First-principles data

WCoNi2 [Cmcm] was studied in r²SCAN, where its net magnetic moment equals 0.00 μB per atom.
Within r²SCAN, monoclinic NaBiP₄O₁₂ [P2₁/c] is found to have an energy above hull of 0.0 meV/atom, a cohesive energy of 5.08 eV/atom, a density of 3.90 g/cm³ and a formation energy with spin-orbit coupling of -2.209 eV/atom.
Within r²SCAN, orthorhombic La₃Ir₂Si₂ [Cmcm] is found to have a colour CIELAB (L*) of 73, a colour CIELAB (a*) of 2, a colour CIELAB (b*) of -1 and a colour CIELAB (C*) of 2.
triclinic MgTi₈O₁₆ [P1] was studied in r2SCAN+U, where its other spins edge below the valence band top equals 3.08 eV and its other spins edge above the conduction band bottom equals 0.08 eV.
hexagonal CaIn₂ [P6₃/mmc] was studied in r²SCAN, where its electrons per atom (filled shells, In 5s) equals 1.2, its band centre from the Fermi level (filled shells, In 5s) equals -6.29 eV, its electrons per atom (filled shells, In 5p) equals 2.5 and its band centre from the Fermi level (filled shells, In 5p) equals -2.76 eV.
Within r²SCAN, hexagonal LiMg(NH₃)₂(BH₄)₃ [P6₃/m] is found to have an electron mass (in the ab plane) of 0.84 m_e and an electron mass (along c) of 0.88 m_e.
Within r2SCAN+rVV10 shifted to the HSE06 gap, monoclinic LaMnSe₃ [P2₁/c] is found to have a refractive index at long wavelengths of 4.18, an electronic permittivity of 17.5, a refractive index at 589 nm of 2.79, a birefringence at long wavelengths of 1.607, a birefringence at 589 nm of 0.690 and an onset of direct absorption at 1 per μm of 0.45 eV.
rhombohedral Li₃Cr₄O₈ [R3̄m] was studied in r2SCAN+U, where its distance to the next valence band of its spin equals 0.05 eV.
tetragonal Mg₂Rh₅AuB₂ [P4/mbm] was studied in r²SCAN, where its resistivity times mean free path along worst axis equals 40.5 ×10⁻¹⁶ Ω m².
monoclinic La₄RhTe₂Se [P2/m] was studied in r2SCAN+rVV10, where its states at the Fermi level equals 0.72 per eV per atom.
Within r2SCAN+rVV10, rhombohedral Hg₂SnCl₂ [R3̄m] is found to have a mean Bader basin volume (Hg) of 37.2 Å³, a mean Bader basin volume (Sn) of 22.0 Å³ and a mean Bader basin volume (Cl) of 31.0 Å³.
HfZrTiPd4As4 [Pm] was studied in r²SCAN, where its states at Fermi level with spin-orbit coupling equals 0.14 per eV per atom.
monoclinic PbFe₂V₂O₈F₂ [C2/m] was studied in r2SCAN+U, where its energy above hull equals 22 meV/atom, its density equals 4.87 g/cm³ and its formation energy with spin-orbit coupling equals -2.124 eV/atom.
tetragonal FeCuZn [I4mm] was studied in r²SCAN, where its unscreened plasma energy of free electrons equals 7.03 eV, its lowest plasmon equals 12.71 eV, its plasmonic quality −ε1/ε2 at 633 nm equals 0.76, its sunlight absorbed by an opaque piece equals 32 %, its daylight through a 10 nm film equals 40 % and its width of hyperbolic range equals 0.00 eV.
Within HSE06, orthorhombic Sr₂Ga₂F₁₀·H₂O [Cmce] is found to have a computed least direct gap of 8.14 eV and a computed band gap with spin-orbit coupling of 8.14 eV.
Within r²SCAN, tetragonal CuGaAl₆ [P4/mmm] is found to have a colour CIELAB (L*) of 93, a colour CIELAB (a*) of 0.00, a colour CIELAB (b*) of -1 and a colour CIELAB (C*) of 1.